Simulation summary

We ran DFT-PBE on Si2CGe (R3m) and found that its volume is 15.4 Å³ per atom.
When ordered Ge0.5Sn2.5N4 (Pm) is calculated with DFT-PBE, the volume is 16.2 Å³ per atom.
When Cu2SnBi (P-6m2) is calculated with PET-OMat-S (machine-learned potential), the volume is 20.6 Å³ per atom.
When MgCdZnS3 (Cmc21) is calculated with SevenNet-l3i5 (machine-learned potential), the volume is 23.1 Å³ per atom.